Simulation summary

According to r2SCAN+U, CdCo₁₆Ge₇O₃₂ (space group P4̄3m, No. 215) (remark: the magnetic order is undecided) has a net magnetic moment of 0.5 μB/atom.
According to r2SCANh, MgZn2-type BaMg₂ has a net magnetic moment of 0.0 μB/atom.
According to r²SCAN, TiNb₆Mo₃ (space group P2₁/m, No. 11) has a net magnetic moment of 0.0 μB/atom.
At the r2SCAN+rVV10 level, phenacite-type LiZnAsO₄ shows a net magnetic moment of 0.0 μB/atom.
According to r²SCAN, Pr₃InC (space group Pm3̄m, No. 221) (remark: 4f moments left out) has a net magnetic moment of 0.0 μB/atom.
At the r2SCAN+rVV10 level, Li₃MgAl₂ (space group P2₁/m, No. 11) shows a net magnetic moment of 0.0 μB/atom.
According to r2SCAN+rVV10, rock-salt YO has a net magnetic moment of 0.0 μB/atom.
According to GGA-PBEsol, SrCu4As2 (space group R-3m) has a net magnetic moment of 0.0 μB/atom.
At the r²SCAN level, Ba₂La₂Se₅ (space group Cmcm, No. 63) shows a net magnetic moment of 0.0 μB/atom.
According to r2SCAN+rVV10, Rb₂CaF₄ (space group I4/mmm, No. 139) has a net magnetic moment of 0.0 μB/atom.
According to HSEsol, BaBi₂O₄ (space group C2/m, No. 12) has a net magnetic moment of 0.0 μB/atom.
According to r²SCAN, CaPd₃Ge₂ (space group C2/m, No. 12) has a net magnetic moment of 0.0 μB/atom.
According to r2SCAN+rVV10, Ti6AlSn (space group P-6m2) has a net magnetic moment of 0.0 μB/atom.
At the r2SCANh level, In₂AsS (space group P4/mmm, No. 123) shows a net magnetic moment of 0.0 μB/atom.
At the r²SCAN level, Zn₂Ta₂O₇ (space group P1̄, No. 2) shows a net magnetic moment of 0.0 μB/atom.
At the r²SCAN level, TiNbC (space group P3m1) shows a net magnetic moment of 0.2 μB/atom.
At the r²SCAN level, Zr₃TaC₄ (space group Pm3̄m, No. 221) shows a net magnetic moment of 0.0 μB/atom.
According to r2SCAN+rVV10, BaErAuTe₃ (space group Cmcm, No. 63) (remark: 4f moments left out) has a net magnetic moment of 0.0 μB/atom.
At the HSE level, Ba₂CuScO₄ (space group P4/mmm, No. 123) shows a net magnetic moment of 0.0 μB/atom.
At the r²SCAN level, HfFeSi (space group Pnma, No. 62) shows a net magnetic moment of 0.7 μB/atom.
At the r2SCAN+rVV10 level, BaGeTeO₆ (space group P6̄c2, No. 188) shows a net magnetic moment of 0.0 μB/atom.
At the r²SCAN level, FeCo₅Ga₆ (space group Immm, No. 71) shows a net magnetic moment of 0.0 μB/atom.
According to r²SCAN, U₂Pt₂In (space group P4/mbm, No. 127) (remark: the magnetic order is undecided) has a net magnetic moment of 0.0 μB/atom.
According to r2SCAN+U, PbFeGe3O7(OH)2·H2O (space group P21/m) has a net magnetic moment of 0.0 μB/atom.
At the r2SCAN+rVV10 level, RbKTe₂ (space group Pmc2₁, No. 26) shows a net magnetic moment of 0.0 μB/atom.
According to r²SCAN, orthorhombic CoTe₂ (space group Pnnm, No. 58) has a net magnetic moment of 0.3 μB/atom.
At the r2SCAN+rVV10 level, BaICl (space group P4/nmm, No. 129) shows a net magnetic moment of 0.0 μB/atom.
At the r2SCAN+rVV10 level, Ca₂ScO₃ (space group Immm, No. 71) shows a net magnetic moment of 0.0 μB/atom.
At the r2SCAN+rVV10 level, AgZn₂AlSe₄ (space group I4̄2m, No. 121) shows a net magnetic moment of 0.0 μB/atom.
At the LDA level, Hf₅RhSb₂ (space group I4/mcm, No. 140) shows a net magnetic moment of 0.0 μB/atom.
According to r2SCAN+rVV10, Cs2ThTe3 (space group C2/m) has a net magnetic moment of 0.0 μB/atom.
At the HSE level, HoCrB4 (space group Pbam) (remark: 4f moments left out) shows a net magnetic moment of 0.0 μB/atom.